Computed values

We ran transition-state theory on HSE06-D3(BJ)//r²SCAN+rVV10 on the reaction BuPO3H2 → O2P(OH)Bu* + H* (by O-H scission; BuPO3H2 = butylphosphonic acid) on model native oxide of W: a-WO$_3$, 4.1 OH nm⁻² (1.46 nm² periodic slab, gas held at 10 Pa) (remark: r2SCAN+rVV10 missed its lab check on sticking probabilities; a lower path may exist; one patch of a glass that a learned potential made; the product can fall back, so it assumes a further step that takes 1 s; the product is barely a minimum; with estimated vibrations) and found that its base-10 logarithm of the per-site net rate in s⁻¹ at 150 °C, assuming no competing reactions is -5.7, its base-10 logarithm of the per-site net rate in s⁻¹ at 250 °C, assuming no competing reactions is -5.1, its base-10 logarithm of the per-site net rate in s⁻¹ at 350 °C, assuming no competing reactions is -6.8 and its base-10 logarithm of the per-site net rate in s⁻¹ at 450 °C, assuming no competing reactions is -8.2.
We ran transition-state theory on r²SCAN+rVV10 on the reaction [C3H6Cl2Si]H* + RuO4 → [C3H6Cl2Si]ORuO2(OH)* at a full inhibitor layer of trichloro(propyl)silane (bound by Si(nPr)Cl3 → SiC3H7Cl2* + Cl*; 2.0 per nm²) on bare Cu(111) (1.48 nm² cell, gas at 10 Pa) (remark: not checked against measurements; an unconfirmed saddle; the product can fall back, so it assumes a further step that takes 1 s; with estimated vibrations) and found that its base-10 logarithm of the per-site net rate in s⁻¹ at 150 °C, assuming no competing reactions is -5.9, its base-10 logarithm of the per-site net rate in s⁻¹ at 250 °C, assuming no competing reactions is -5.0 and its base-10 logarithm of the per-site net rate in s⁻¹ at 350 °C, assuming no competing reactions is -5.9.
When the reaction C2H5O* + H2 → EtOH + H* at a full inhibitor layer of ethanol (bound by EtOH → C2H5O* + ½ H2; 6.7 per nm²) on bare W(110) surface (1.48 nm² periodic slab, gas held at 10 Pa) is calculated with transition-state theory on rev-vdW-DF2//r²SCAN+rVV10 (remark: r2SCAN+rVV10 missed its lab check on layers' densities and losses; a barrierless path may exist; the loss may only thin the layer; the saddle may be that of another motion), the base-10 logarithm of the per-site net rate in s⁻¹ at 150 °C, assuming no competing reactions is -5.8, the base-10 logarithm of the per-site net rate in s⁻¹ at 250 °C, assuming no competing reactions is -2.2, the base-10 logarithm of the per-site net rate in s⁻¹ at 350 °C, assuming no competing reactions is -0.5 and the base-10 logarithm of the per-site net rate in s⁻¹ at 450 °C, assuming no competing reactions is 0.1.
When the reaction O-[C8H11O2Si]* + HfCp(NMe2)3 → O-Hf(C5H5)(NMe2)2* + [C8H11O2Si]NMe2 (HfCp(NMe2)3 = (cyclopentadienyl)tris(dimethylamido)hafnium) at a full inhibitor layer of trimethoxy(phenyl)silane (bound by SiPh(OMe)3 + H* → SiC8H11O2* + CH4O; 2.1 per nm²) on amorphous SiO$_2$ with 4.1 OH/nm² (1.45 nm² periodic slab, gas held at 10 Pa) is calculated with transition-state theory on r²SCAN+rVV10 (remark: not checked against measurements; one patch of a glass that a learned potential made; the slab has a lower form; with estimated vibrations), the base-10 logarithm of the per-site net rate in s⁻¹ at 150 °C, assuming no competing reactions is -28.2, the base-10 logarithm of the per-site net rate in s⁻¹ at 250 °C, assuming no competing reactions is -24.1 and the base-10 logarithm of the per-site net rate in s⁻¹ at 350 °C, assuming no competing reactions is -21.2.
We ran transition-state theory on r²SCAN+rVV10 on the reaction AsH3 → AsH2* + H* on buckled-dimer p(2×2) phase of the clean (100) face of germanium (1.28 nm² periodic slab, gas held at 10 Pa) (remark: this method missed its lab check on sticking probabilities; a by-product's leaving isn't counted; a lower path may exist; the product can fall back, so it assumes a further step that takes 1 s) and found that its base-10 logarithm of the per-site net rate in s⁻¹ at 150 °C, assuming no competing reactions is 4.5, its base-10 logarithm of the per-site net rate in s⁻¹ at 250 °C, assuming no competing reactions is 3.1, its base-10 logarithm of the per-site net rate in s⁻¹ at 350 °C, assuming no competing reactions is 0.9 and its base-10 logarithm of the per-site net rate in s⁻¹ at 450 °C, assuming no competing reactions is -0.8.
When the reaction O-[C2H6ClSi]* + MoO2Cl2 → O-MoO2Cl* + [C2H6ClSi]Cl at a full inhibitor layer of dichlorodimethylsilane (bound by SiMe2Cl2 + H* → SiC2H6Cl* + HCl; 3.6 per nm²) on amorphous Al2O3 with 7.2 OH per nm² (1.11 nm² cell, gas at 10 Pa) is calculated with transition-state theory on rev-vdW-DF2//r²SCAN+rVV10 (remark: not checked against measurements; one patch of a glass that a learned potential made; the slab has a lower form; with estimated vibrations), the base-10 logarithm of the per-site net rate in s⁻¹ at 250 °C, assuming no competing reactions is -18.4, the base-10 logarithm of the per-site net rate in s⁻¹ at 400 °C, assuming no competing reactions is -14.4 and the base-10 logarithm of the per-site net rate in s⁻¹ at 550 °C, assuming no competing reactions is -11.8.
When the reaction [C4H4N]* + HfCp(NMe2)3 → NMe2* + [C4H4N]Hf(C5H5)(NMe2)2 (HfCp(NMe2)3 = (cyclopentadienyl)tris(dimethylamido)hafnium) at a full inhibitor layer of pyrrole (bound by pyrrole + OH* → C4H4N* + H2O; 3.3 per nm²) on amorphous HfO$_2$ with 6.7 OH/nm² (1.19 nm² periodic slab, gas held at 10 Pa) is calculated with transition-state theory on HSE06-D3(BJ)//r²SCAN+rVV10 (remark: not checked against measurements; an unconfirmed saddle; one patch of a glass that a learned potential made; with estimated vibrations), the base-10 logarithm of the per-site net rate in s⁻¹ at 150 °C, assuming no competing reactions is -9.4, the base-10 logarithm of the per-site net rate in s⁻¹ at 250 °C, assuming no competing reactions is -8.7 and the base-10 logarithm of the per-site net rate in s⁻¹ at 350 °C, assuming no competing reactions is -8.3.
When the reaction Mo(NtBu)2(NMe2)2 → Mo(NtBu)2(NMe2)* + NMe2* (Mo(NtBu)2(NMe2)2 = bis(tert-butylimido)bis(dimethylamido)molybdenum) on a-MoO$_3$ surface (4.1 OH nm⁻²) representing the native oxide of molybdenum (1.46 nm² periodic slab, gas held at 10 Pa) is calculated with transition-state theory on optB88-vdW//r²SCAN+rVV10 (remark: r2SCAN+rVV10 missed its lab check on sticking probabilities; an electron probably moves on adsorption; from a constrained structure, not a true saddle; its electronic state is in doubt; one patch of a glass that a learned potential made; the adsorbed molecule is an ion; the product can fall back, so it assumes a further step that takes 1 s; with estimated vibrations), the base-10 logarithm of the per-site net rate in s⁻¹ at 150 °C, assuming no competing reactions is -0.5, the base-10 logarithm of the per-site net rate in s⁻¹ at 250 °C, assuming no competing reactions is -1.3, the base-10 logarithm of the per-site net rate in s⁻¹ at 350 °C, assuming no competing reactions is -3.9 and the base-10 logarithm of the per-site net rate in s⁻¹ at 450 °C, assuming no competing reactions is -6.1.
We ran transition-state theory on rev-vdW-DF2//r²SCAN+rVV10 on the reaction Hf(NMe2)4 → C8H23HfN4* + H* (by C-H scission; Hf(NMe2)4 = tetrakis(dimethylamido)hafnium) at a full inhibitor layer of butanal (bound by butanal → C4H7O* + ½ H2; 5.9 per nm²), less one molecule per cell, on bare Mo(110) surface (1.54 nm² periodic slab, gas held at 10 Pa) (remark: not checked against measurements; a product has no bond to the surface, and might desorb; assumes that the H is carried off; with estimated vibrations) and found that its base-10 logarithm of the per-site net rate in s⁻¹ at 150 °C, assuming no competing reactions is -24.1, its base-10 logarithm of the per-site net rate in s⁻¹ at 250 °C, assuming no competing reactions is -20.7 and its base-10 logarithm of the per-site net rate in s⁻¹ at 350 °C, assuming no competing reactions is -18.3.
We ran transition-state theory on r²SCAN+rVV10 on the reaction aniline → NHPh* + H* (by N-H scission, with the H going to the surface's N) on bare TiN(100) (1.16 nm² cell, gas at 10 Pa) (remark: this method missed its lab check on sticking probabilities; the product can fall back, so it assumes a further step that takes 1 s; with estimated vibrations) and found that its base-10 logarithm of the per-site net rate in s⁻¹ at 150 °C, assuming no competing reactions is -6.8, its base-10 logarithm of the per-site net rate in s⁻¹ at 250 °C, assuming no competing reactions is -6.9, its base-10 logarithm of the per-site net rate in s⁻¹ at 350 °C, assuming no competing reactions is -8.0 and its base-10 logarithm of the per-site net rate in s⁻¹ at 450 °C, assuming no competing reactions is -8.8.
We ran transition-state theory on HSE06-D3(BJ)//r²SCAN+rVV10 on the reaction MoOCl4* + H2 → MoHOCl3* + HCl on a-Ta$_2$O$_5$ slab with 4.7 OH per nm² following the reaction MoCl$_5$ → MoCl$_4$(ads) + Cl(ads) (one O migrates from the surface onto Mo during relaxation of the product) (1.27 nm² periodic slab, gas held at 10 Pa) (remark: not checked against measurements; one patch of a glass that a learned potential made; the precursor's own reaction is doubtful; the reference surface relaxed to a lower form; the slab has a lower form) and found that its base-10 logarithm of the per-site net rate in s⁻¹ at 150 °C, assuming no competing reactions is -10.9, its base-10 logarithm of the per-site net rate in s⁻¹ at 250 °C, assuming no competing reactions is -8.4, its base-10 logarithm of the per-site net rate in s⁻¹ at 350 °C, assuming no competing reactions is -6.7 and its base-10 logarithm of the per-site net rate in s⁻¹ at 450 °C, assuming no competing reactions is -5.4.
When the reaction Ru(tmm)(CO)3 → Ru(tmm)(CO)2* + CO (Ru(tmm)(CO)3 = tricarbonyl(trimethylenemethane)ruthenium) at a full inhibitor layer of hexafluoroacetylacetone (enol) (bound by Hhfac + NH2* → C5HO2F6* + NH3; 1.7 per nm²) on amorphous Si$_3$N$_4$ with surface densities of 4.3 NH$_2$ and 4.3 NH per nm² (1.16 nm² periodic slab, gas held at 10 Pa) is calculated with transition-state theory on rev-vdW-DF2//r²SCAN+rVV10 (remark: not checked against measurements; an unconfirmed saddle; its edge-sharing tetrahedra may be unusually reactive; one patch of a glass that a learned potential made; the slab has a lower form; with estimated vibrations), the base-10 logarithm of the per-site net rate in s⁻¹ at 150 °C, assuming no competing reactions is -26.6, the base-10 logarithm of the per-site net rate in s⁻¹ at 250 °C, assuming no competing reactions is -21.5 and the base-10 logarithm of the per-site net rate in s⁻¹ at 350 °C, assuming no competing reactions is -18.1.
When the reaction Ru(dmbd)(CO)3 → Ru(dmbd)(CO)3* (between the inhibitors; Ru(dmbd)(CO)3 = tricarbonyl(2,3-dimethylbutadiene)ruthenium) at a full inhibitor layer of acetylacetone (enol) (bound by Hacac → C5H7O2* + ½ H2; 2.5 per nm²), less one molecule per cell, on bare Ru(0001) surface (1.57 nm² periodic slab, gas held at 10 Pa) is calculated with transition-state theory on optB88-vdW//r²SCAN+rVV10 (remark: not checked against measurements; from a constrained structure, not a true saddle; other bonds change too; the top may be a constrained point on the way into the layer; with estimated vibrations), the base-10 logarithm of the per-site net rate in s⁻¹ at 150 °C, assuming no competing reactions is 1.6, the base-10 logarithm of the per-site net rate in s⁻¹ at 250 °C, assuming no competing reactions is 0.8 and the base-10 logarithm of the per-site net rate in s⁻¹ at 350 °C, assuming no competing reactions is 0.3.
When the reaction C4H12NSi* + H2O → C4H13NOSi + H* at a full inhibitor layer of bis(dimethylamino)dimethylsilane (bound by SiMe2(NMe2)2 + H* → SiC4H12N* + C2H7N; 2.3 per nm²) on hydroxylated monoclinic ZrO$_2$($\bar{1}$11) facet bearing 4.5 bridging OH groups per square nanometer (1.33 nm² periodic slab, gas held at 10 Pa) is calculated with transition-state theory on rev-vdW-DF2//r²SCAN+rVV10 (remark: r2SCAN+rVV10 missed its lab check on layers' densities and losses; a higher saddle may lie on the way; with estimated vibrations), the base-10 logarithm of the per-site net rate in s⁻¹ at 150 °C, assuming no competing reactions is -5.9, the base-10 logarithm of the per-site net rate in s⁻¹ at 250 °C, assuming no competing reactions is -4.7, the base-10 logarithm of the per-site net rate in s⁻¹ at 350 °C, assuming no competing reactions is -3.9 and the base-10 logarithm of the per-site net rate in s⁻¹ at 450 °C, assuming no competing reactions is -3.4.
We ran transition-state theory on rev-vdW-DF2//r²SCAN+rVV10 on the reaction SiMe3(NMe2) → SiC4H12N* + CH3* (SiMe3(NMe2) = (dimethylamino)trimethylsilane) on bare WC(0001), ending in W (0.88 nm² periodic slab, gas held at 10 Pa) (remark: this method missed its lab check on sticking probabilities; a lower, reacted state exists; with estimated vibrations) and found that its base-10 logarithm of the per-site net rate in s⁻¹ at 150 °C, assuming no competing reactions is 2.7, its base-10 logarithm of the per-site net rate in s⁻¹ at 250 °C, assuming no competing reactions is 1.4, its base-10 logarithm of the per-site net rate in s⁻¹ at 350 °C, assuming no competing reactions is 0.5 and its base-10 logarithm of the per-site net rate in s⁻¹ at 450 °C, assuming no competing reactions is -0.2.
We ran transition-state theory on rev-vdW-DF2//r²SCAN+rVV10 on the reaction [C4H9S]* + MoO2Cl2 → Cl* + [C4H9S]MoO2Cl at a full inhibitor layer of butanethiol (bound by BuSH + OH* → C4H9S* + H2O; 2.7 per nm²) on amorphous TiO$_2$ with 4.1 OH/nm² (1.46 nm² periodic slab, gas held at 10 Pa) (remark: not checked against measurements; in the adsorbed product the ligand only bridges to the surface; no saddle was found; one patch of a glass that a learned potential made; the products lie above the transition state; with estimated vibrations) and found that its base-10 logarithm of the per-site net rate in s⁻¹ at 250 °C, assuming no competing reactions is 4.2, its base-10 logarithm of the per-site net rate in s⁻¹ at 400 °C, assuming no competing reactions is 4.1 and its base-10 logarithm of the per-site net rate in s⁻¹ at 550 °C, assuming no competing reactions is 4.1.
We ran transition-state theory on optB88-vdW//r²SCAN+rVV10 on the reaction MoO2Cl2 → MoO2Cl* + Cl* at a full inhibitor layer of (dimethylamino)trimethylsilane (bound by SiMe3(NMe2) → SiC3H9* + C2H6N*; 1.3 per nm²), less one molecule per cell, on bare TiSi$_2$ (C54) (001) (1.57 nm² periodic slab, gas held at 10 Pa) (remark: not checked against measurements; its electronic state is in doubt; the product can fall back, so it assumes a further step that takes 1 s; the slab has a lower form; with estimated vibrations) and found that its base-10 logarithm of the per-site net rate in s⁻¹ at 250 °C, assuming no competing reactions is -2.6, its base-10 logarithm of the per-site net rate in s⁻¹ at 400 °C, assuming no competing reactions is -2.0 and its base-10 logarithm of the per-site net rate in s⁻¹ at 550 °C, assuming no competing reactions is -1.7.
We ran transition-state theory on rev-vdW-DF2//r²SCAN+rVV10 on the reaction SiH4 → SiH3* + H* (opening one of the surface's Si-Ge bonds) on H-terminated Si$_{0.5}$Ge$_{0.5}$(100)-(2×1) (one H per dimer atom) (1.22 nm² periodic slab, gas held at 10 Pa) (remark: this method missed its lab check on sticking probabilities; one random arrangement of the alloy; with estimated vibrations) and found that its base-10 logarithm of the per-site net rate in s⁻¹ at 150 °C, assuming no competing reactions is -18.4, its base-10 logarithm of the per-site net rate in s⁻¹ at 250 °C, assuming no competing reactions is -14.3, its base-10 logarithm of the per-site net rate in s⁻¹ at 350 °C, assuming no competing reactions is -11.6 and its base-10 logarithm of the per-site net rate in s⁻¹ at 450 °C, assuming no competing reactions is -10.0.
When the reaction Ru(tmm)(CO)3 → Ru(tmm)(CO)2* + CO* (Ru(tmm)(CO)3 = tricarbonyl(trimethylenemethane)ruthenium) at a full inhibitor layer of ethanol (bound by EtOH → C2H5O* + ½ H2; 5.4 per nm²), less one molecule per cell, on bare Co(0001) surface (1.47 nm² periodic slab, gas held at 10 Pa) is calculated with transition-state theory on r²SCAN+rVV10 (remark: not checked against measurements; from a constrained structure, not a true saddle; the product can fall back, so it assumes a further step that takes 1 s; the reference layer relaxed to a lower form; the top may be a constrained point on the way into the layer; with estimated vibrations), the base-10 logarithm of the per-site net rate in s⁻¹ at 150 °C, assuming no competing reactions is -9.4, the base-10 logarithm of the per-site net rate in s⁻¹ at 250 °C, assuming no competing reactions is -10.5 and the base-10 logarithm of the per-site net rate in s⁻¹ at 350 °C, assuming no competing reactions is -11.2.
When the reaction Si2H6 → SiH2(SiH3)* + H* (opening one of the surface's Si-Si bonds) on Cl/Si(100)-(2×1) at one Cl per dimer atom (1.18 nm² periodic slab, gas held at 10 Pa) is calculated with transition-state theory on optB88-vdW//r²SCAN+rVV10 (remark: r2SCAN+rVV10 missed its lab check on sticking probabilities; a higher saddle may lie on the way; a lower, reacted state exists; the product can fall back, so it assumes a further step that takes 1 s; with estimated vibrations), the base-10 logarithm of the per-site net rate in s⁻¹ at 150 °C, assuming no competing reactions is -21.6, the base-10 logarithm of the per-site net rate in s⁻¹ at 250 °C, assuming no competing reactions is -18.1, the base-10 logarithm of the per-site net rate in s⁻¹ at 350 °C, assuming no competing reactions is -17.2 and the base-10 logarithm of the per-site net rate in s⁻¹ at 450 °C, assuming no competing reactions is -16.5.